First-principles data

TASK gives In on Hf's site near the interface of amorphous HfO2 on amorphous InGaZn4O7 (6.0 Å into the amorphous HfO2 from interface 2, at a site bonded to 6 O) (remark: one site in one model; involves a charge at which the stack's own anions bond to each other; the same calculation in HSE06 missed its lab check) a Fermi level above the amorphous InGaZn₄O₇ VBM at which charge states +1 and -1 have equal formation energy of 0.55 eV.
LAK on r2SCAN geometries gives BP (F-43m) with 3.12% of the P atoms replaced by C (1.3×10²¹ cm⁻³) (periodic array of neutral dopants, at the undoped r2SCAN lattice, no spin-orbit coupling) (remark: the same calculation in HSE06 missed its lab check) a calculated bandgap shift of the undoped host with the same number of holes and a uniform compensating background of 0.021 eV, a hole optical effective mass (undoped host, same hole concentration, jellium background) of 0.420 m₀ and an unscreened plasma energy of the undoped host at the same hole concentration with a jellium background of 2.10 eV.
r2SCAN predicts that Mg substituting for Cu at the (211) twin boundary of θ-CuAl₂ (1.36 solute atoms per nm²) (remark: may include another fault beside the boundary; a lower, rearranged form isn't counted) has a nearest-neighbor Mg-Cu distance (shortest) of 2.43 Å, a nearest-neighbor Mg-Al distance (shortest) of 2.71 Å, a q_Bader(Mg solute) of 1.55 e and a GB expansion along the plane normal, referenced to the clean GB of 0.08 Å.
r2SCAN+rVV10 predicts that the reaction OH(surface) + 1/2 Br2(g) → Br(surface) + 1/2 O2(g) + 1/2 H2(g) on partially Br-exchanged AlN(101̄0) (6.5 OH per nm² replaced by Br), originally with one OH on each top Al and one H on each top N (0.93 nm² cell) (remark: not checked against measurements; the starting surface has a lower form) has an average reaction energy from zero to this coverage of 2.11 eV.